DFT results

Compound	Space group	Case	Theory	V/N [Å³/atom]
U3Ir	C2	-	DFT (r2SCAN)	21
Ca3In4N2	I4/mmm	-	r2SCAN+rVV10	21
As2O3Te2Cl8	I41/amd	-	r2SCAN+rVV10	26
platinic oxide	Pbcn	-	DFT (r2SCAN)	11
LiMg2TcN4	Pna21	-	DFT (r2SCAN)	12
KNi2AlO6	P-31m	-	DFT-PBEsol	13
Zr2P3S	P4mm	-	DFT-PBEsol	16
Ti3Te	Pm-3m	-	DFT (r2SCAN)	18
PbHBr	P4/nmm	-	r2SCAN+rVV10	21
Hf3CBi	Cmcm	-	DFT (r2SCAN)	19
RhTe3	C2/m	-	DFT (LDA)	25
BaTaMoP2	I-4m2	-	DFT (r2SCAN)	21
FeSc2Te2	I-42d	spin-restricted	DFT (r2SCAN)	22
Ba2ZnBr3Cl3	P3	-	r2SCAN+rVV10	27
TiGe2O6	P-31m	no spin	r2SCAN+rVV10	10
Y2Re2I	P63/mmc	-	r2SCAN+rVV10	26